{"formula": "scandium trialuminide (Al₃Sc)", "sg": "Pm-3m", "case": "H interstitial, most stable site, H next to 2 Al and 2 Sc", "xc": "r²SCAN", "shortest H-Al distance [Å]": 1.82, "shortest H-Sc distance [Å]": 2.07, "distance of H from the nearest ideal Al site [Å]": 1.69}